Calculated properties

| Crystal | Symmetry | Method | Formation energy from the elements [eV per atom] |
|---|---|---|---|
| Y3PdCu2 | P4/mmm, tetragonal | DFT-PBEsol | -0.43 |